| compound | symmetry | case | functional | remark | result | expt. |
|---|---|---|---|---|---|---|
| tetragonal Ag5Cu3 | No. 123 | - | r2SCAN+SOC | - | electronic density of states near the Fermi level (within about 0.4 eV) 0.282 states/eV per atom | - |
| CaBiS2Cl | C2/m | - | BEEF-vdW | - | effective mass of electrons 0.41 mₑ | - |
| tetragonal NaCuZnSnS4 | No. 82 | - | LDA | - | effective mass of electrons 0.14 mₑ | - |
| wurtzite AlAs | No. 186 | (11-20) surface, 14.0 Å slab | HSE06@PBE | - | E_vac − E_VBM 5.7 eV | AlAs (F-43m): ionisation energy 6 eV |
| hexagonal AlB2 | No. 191 | (11-20) surface, 6.0 Å slab | PBEsol | - | work function φ 4.9 eV | - |
| trigonal Co3AgCu2 | No. 156 | (11-20) surface, 3.8 Å slab | optB88-vdW | doubtful | spin polarization around the Fermi energy -62.60 % | - |
| orthorhombic BiO2 | No. 52 | Sn_{Bi} center (site 1 of 2), 1 of 16 replaced | SCAN+rVV10 | doubtful: it includes the strain energy of another functional's geometry | energy of substitution -0.2 eV | - |
| hexagonal Bi2Si3O9 | No. 176 | Mg_{Bi} center, 1 of 4 replaced | r2SCAN | doubtful: a missing or small moment may come from starting with too little spin, or none | energy of substitution -0.3 eV | - |
| tetragonal In7PdSb8 | No. 115 | long dopant–dopant distance | LDA | - | calculated HOMO-LUMO energy gap ΔE_HL 0.000 eV | - |
| orthorhombic NiGe | Pnma | - | r2SCAN | - | electronic density of states near the Fermi level (within about 0.4 eV) 0.303 states/eV per atom | - |
| monoclinic Hf7TaC6N2 | No. 8 | Ta_{Hf}[0] center (site 6 of 7), 48-atom supercell, referenced to the pure elements | r2SCAN+SOC | doubtful: it includes the strain energy of another functional's geometry | formation energy 0.8 eV | - |
| tetragonal Au3Ag5 | No. 119 | (100) surface, 6.1 Å slab | SevenNet-0 (machine-learned potential) | - | surface formation energy 0.9 J m-2 | - |
| Sc2NiAs | - | slab model of the (010) surface, thickness t ≈ 9 Å (ordered-cell indices), Pt substitution at the outermost Ni sites | r2SCAN | - | electronic density of states near the Fermi level (within about 0.2 eV) 0.457 states/eV per atom; spin polarization around the Fermi energy -5.61 %; maximum atom-resolved spin moment 0.198 Bohr magnetons | - |
| Ca4PAsBr2 | P2/m | - | r2SCAN | - | a-axis length 7.404 Å; b-axis lattice constant 4.274 Å; unit cell dimension c 7.456 Å | - |
| rhombohedral KICl2 | No. 166 | I_{Cl}[0] center, 28-atom supercell, referenced to the pure elements | r2SCAN | - | formation energy 0.6 eV | - |
| TiNbVSn | F-43m | - | r2SCAN | doubtful | a-axis length 6.521 Å | - |